DFT results

compound & method & remark & ΔE$_{r}$ (each adsorbed species calculated separately) [eV] \\
\hline
NH$_{2}$N* → NHN* + H* on Ir(100) & rev-vdW-DF2 & not checked against measurements & -0.63 \\